Task: estimate the DFT (PBEsol) result for palladium zirconium fluoride (PdZrF$_{6}$) (space group R$\bar{3}$) (remark: doubtful: it relaxed to a cell whose proportions differ from the given one's by over 8%).
Answer: volume 16.5 Å³/atom

Q: What does DFT-LDA give for the Ni-Ru-Cu compound NiRu$_{2}$Cu$_{5}$ (space group Pmmm) (remark: doubtful: it includes the strain energy of another functional's geometry)?
A: The E$_{form}$ is 0.25 eV per atom.

Task: estimate the MS-B86bl result for the Rh-Cu compound RhCu (space group Pm$\bar{3}$m).
Answer: net magnetic moment μ 0.51 μB per atom

Q: What does PET-OMat-S (machine-learned potential) give for calcium lanthanum cobalt germanide (CaLaCo$_{4}$Ge$_{4}$) (space group P4/mmm)?
A: The stiffness matrix element C44 is 67.02 GPa, the ν$_{H}$ is 0.261, the v$_{L}$ (polycrystal) is 4.991 km s⁻¹, the polycrystalline shear wave velocity is 2.838 km s⁻¹ and the Debye temperature derived from elastic moduli is 366.3 K.

Task: estimate the rMS-RPBEl result for Li4Zn3 (space group R-3m) (started as C2/m) (remark: doubtful: it includes the strain energy of another functional's geometry).
Answer: E$_{form}$ -0.15 eV per atom

Task: estimate the DFT (PBEsol) result for Ba2InP2 (space group Cmc21) (+1% biaxial strain in the (001) plane).
Answer: strain-induced change in total energy 0.844 meV atom⁻¹ and average in-plane stress (σ$_{xx}$ + σ$_{yy}$)/2 (tensile > 0) 0.465 GPa

Q: What does DFT (PBEsol) give for titanium manganese rhodium germanide (TiMnRhGe) (space group F$\bar{4}$3m)?
A: The modulus of rigidity (Hill average) is 108.4 GPa, the Young's modulus (Voigt–Reuss–Hill average) is 280.6 GPa, the stiffness matrix element C11 is 377.8 GPa, the stiffness matrix element C12 is 152.4 GPa and the stiffness matrix element C44 is 105.6 GPa.

Task: estimate the EAM (force field) result for the Ni-Cu compound NiCu$_{4}$ (space group P4$_{2}$/m) (remark: without LO-TO splitting).
Answer: highest-frequency Γ mode without LO–TO splitting 287 1/cm

Q: What does r2SCAN-L give for NbMoCN (space group P3m1)?
A: The density of electronic states g(E) within roughly 0.2 eV on either side of the Fermi level is 0.398 states/eV per atom.

Task: estimate the r2SCAN+D4+SOC result for Cu$_{2}$CdSiS$_{2}$Se$_{2}$ (space group C2).
Answer: electron effective mass 0.16 m0

Q: What does r2SCAN+rVV10 give for WTlOCl$_{4}$ (space group C2/m) (remark: doubtful: a missing or small moment may come from starting with too little spin, or none)?
A: The density of electronic states g(E) within roughly 0.2 eV on either side of the Fermi level is 0.861 states/eV per atom.

Task: estimate the RS-DDH result for HfSeCl$_{2}$ (space group R3m).
Answer: computed lowest direct bandgap 2.533 eV